First-principles data

crystal & space group & system & theory & remark & result \\
\hline
CaSr$_{3}$Se$_{4}$ & Pm$\bar{3}$m & strained +3.38% in shear between [110] and [001] & DFT (PBEsol) & without LO-TO splitting & top optical phonon 162 cm-1 \\
Ni3Au2AgIn2 & Amm2 & on the lattice of Ni3Au2AgBi2 & r2SCAN meta-GGA & - & mean distance to the nearest neighbour 2.690 Å; mean distance from the In site to its 12 nearest neighbours 2.971 Å \\
CaMgGe & P-62m & +1.6% uniaxial strain along [0001] & SOGGA11 & - & onset of strong absorption (10 per μm) 1.493 eV; reflectance at 589 nm 57.70 %; refractive index at 589 nm 4.573; extinction coefficient at 589 nm 3.490; refractive index at 193 nm 0.815; extinction coefficient at 193 nm 1.704 \\
Sc2Ge2O7 & Fd-3m & on the lattice of Sc2Ti2O7 & HSE06 hybrid DFT & - & calculated band gap 5.21 eV \\